Computed values

With HSE, we obtain for Be on Al's site next to Zn on Al's site in wurtzite AlN (space group P63mc) (charge +1, spin 3/2, about Cs symmetry, nucleus: Al with 4 N at 1.87 to 1.90 Å, 1.89 Å from the atom with the most spin, mean of 2 alike) (remark: a lower, rearranged state exists; a state with opposed spins is lower; the ground state is unsure) an aluminum-27 nuclear quadrupole coupling eQV_zz/h of 4.82 MHz, an EFG asymmetry (V_xx − V_yy)/V_zz of 0.29, a spin density integrated over the atom's Voronoi cell of -0.002 electrons, an integrated s spin density inside the atomic PAW sphere of -0.003 electrons, an atomic p spin population ρ_p (PAW sphere) of -0.005 electrons and a d-projected spin magnetization within the atom's PAW sphere of 0.004 electrons.

Calculations on Ge on Al's site next to Zr on Al's site in α-Al2O3 (space group R-3c) (charge +1, spin 1/2, about C3 symmetry, nucleus: Al with 6 O at 1.83 to 1.98 Å, 3.41 Å from the atom with the most spin, mean of 3 alike) with r2SCAN on HSE06 geometries (remark: this charge is never the stable one) yield an aluminum-27 nuclear quadrupole coupling eQV_zz/h of 2.74 MHz and a spin density integrated over the atom's Voronoi cell of 0.002 electrons.